{"formula": "TiN(111) with a monolayer of O occupying the next N sites and an H:O ratio of 1:3 in that layer, versus amorphous SiO₂ with 4.1 OH per nm²", "case": "initial uptake of bis(cyclopentadienyl)dimethylhafnium with no inhibitor, precursor supplied at 10 Pa", "xc": "transition-state theory on optB88-vdW//r2SCAN+rVV10 (no better than guessing on published processes)", "remark": "r2SCAN+rVV10 missed its lab check on sticking probabilities; first steps on ideal surfaces, not a film's selectivity; one patch of a glass that a learned potential made; the slab has a lower form; this approach missed its lab check on selectivity; uptake on oxidised TiN may be too high", "log₁₀ of the uptake-rate ratio of oxidized TiN to SiO₂ at 150 °C": -1.7, "log₁₀ of the uptake-rate ratio of oxidized TiN to SiO₂ at 250 °C": -2.4, "log₁₀ of the uptake-rate ratio of oxidized TiN to SiO₂ at 350 °C": -2.8}